{"formula": "Rh_Si in the outermost plane of the mixed Mo/Si-terminated tetragonal MoSi₂(110) surface", "xc": "RPBE on rescaled rev-vdW-DF2 geometries", "remark": "the same calculation in rev-vdW-DF2 missed its lab check on pure metals", "substitution energy (Rh taken from solid Rh, Si returned to solid Si) [eV]": -0.44, "segregation energy (from the like site 4.5 Å deep, negative if this site is favored) [eV]": -2.86}
{"formula": "Sn in place of one Ti atom 4.6 Å below the Si/Ti-terminated C54-TiSi2(131) surface", "case": "axes a < b < c", "xc": "BEEF-vdW on rescaled rev-vdW-DF2 geometries", "remark": "the same calculation in rev-vdW-DF2 missed its lab check on pure metals", "substitution energy (Sn taken from solid α-Sn, Ti returned to solid Ti) [eV]": 4.26}
{"formula": "H in place of one Cu atom 3.6 Å below the Cu(100) surface", "case": "H sits at the side of the vacancy, whose formation is included", "xc": "RPBE on rescaled rev-vdW-DF2 geometries", "remark": "the same calculation in rev-vdW-DF2 missed its lab check on pure metals", "substitution energy (H taken from gaseous ½ H2, Cu returned to solid Cu) [eV]": 1.31, "segregation energy (from the like site 5.4 Å deep, negative if this site is favored) [eV]": 0.03}
{"formula": "one niobium atom replacing silicon 2.1 Å into CsCl-type RuSi from the (110) facet terminated by ruthenium and silicon", "xc": "r2SCAN+rVV10 on rescaled rev-vdW-DF2 geometries", "remark": "the same calculation in rev-vdW-DF2 missed its lab check on pure metals", "substitution energy (Nb taken from solid Nb, Si returned to solid Si) [eV]": 0.20, "segregation energy (from the like site 4.2 Å deep, negative if this site is favored) [eV]": -0.37}
{"formula": "Ag-for-Ni substitution in amorphous Ni₅₅W₄₅", "case": "mean over sites", "xc": "PBEsol on r2SCAN geometries", "remark": "not checked against measurements; a learned potential made the glass", "substitution energy (against bulk Ag and bulk Ni) [eV]": 1.74}
{"formula": "Sb-for-W substitution in amorphous Ni₅₅W₄₅", "case": "mean over sites", "xc": "PBEsol on r2SCAN geometries", "remark": "not checked against measurements; a learned potential made the glass; only 1 site gave a value", "substitution energy (against bulk Sb and bulk W) [eV]": 0.53}
{"formula": "Ga on Zr's site in amorphous Ni50Zr50", "case": "mean over sites", "xc": "r2SCAN meta-GGA", "remark": "not checked against measurements; a learned potential made the glass; only 2 sites gave a value", "substitution energy (against bulk Ga and bulk Zr) [eV]": -0.62}
{"formula": "substitutional Sc atom in the topmost atomic layer of the stepped Ru(101̄5) surface", "xc": "r2SCAN+rVV10 on rescaled rev-vdW-DF2 geometries", "remark": "the same calculation in rev-vdW-DF2 missed its lab check on pure metals", "substitution energy (Sc taken from solid Sc, Ru returned to solid Ru) [eV]": -2.26, "segregation energy (from the like site 3.9 Å deep, negative if this site is favored) [eV]": -1.69}
{"formula": "Ti-for-Zr substitution in amorphous Zr₄₁Si₁₁N₄₈", "case": "mean over sites", "xc": "RPBE on r2SCAN geometries", "remark": "not checked against measurements; a learned potential made the glass", "substitution energy (against bulk Ti and bulk Zr) [eV]": 0.18}
{"formula": "Mo(111) with one top-layer Mo atom replaced by Mn", "xc": "rev-vdW-DF2", "remark": "this method missed its lab check on pure metals", "substitution energy (Mn taken from a free Mn atom, Mo returned to solid Mo) [eV]": -3.96, "segregation energy (from the like site 5.2 Å deep, negative if this site is favored) [eV]": -0.66}
{"formula": "H substituting for one W atom at a depth of 3.1 Å in W(100)", "case": "H sits at the side of the vacancy, whose formation is included", "xc": "RPBE on rescaled rev-vdW-DF2 geometries", "remark": "the same calculation in rev-vdW-DF2 missed its lab check on pure metals", "substitution energy (H taken from gaseous ½ H2, W returned to solid W) [eV]": 2.91, "segregation energy (from the like site 4.6 Å deep, negative if this site is favored) [eV]": -0.48}
{"formula": "Sc_Al in RhAl(110) (top surface layer, Al/Rh-terminated)", "xc": "RPBE on rescaled rev-vdW-DF2 geometries", "remark": "the same calculation in rev-vdW-DF2 missed its lab check on pure metals", "substitution energy (Sc taken from solid Sc, Al returned to solid Al) [eV]": -0.26, "segregation energy (from the like site 4.3 Å deep, negative if this site is favored) [eV]": -0.49}